r2SCAN gives Y6MgNi2 [Immm, no. 71] an average Bader volume per Y atom of 23.4 Å3, an average Bader volume per Mg atom of 35.2 Å3 and an average Bader volume per Ni atom of 28.9 Å3.
r²SCAN+rVV10 predicts that TlCaTeBr [R3m, no. 160] has an average Bader volume per Tl atom of 36.2 Å3, an average Bader volume per Ca atom of 14.6 Å3, an average Bader volume per Te atom of 44.5 Å3 and an average Bader volume per Br atom of 41.7 Å3.
r2SCAN gives Ra2PoO4 [I4/mmm, no. 139] an average Bader volume per Ra atom of 28.9 Å3, an average Bader volume per Po atom of 15.0 Å3 and an average Bader volume per O atom of 16.2 Å3.
r²SCAN+rVV10 predicts that Rb6AtCl5 [C2/m, no. 12] has an average Bader volume per Rb atom of 29.4 Å3, an average Bader volume per At atom of 63.2 Å3 and an average Bader volume per Cl atom of 41.2 Å3.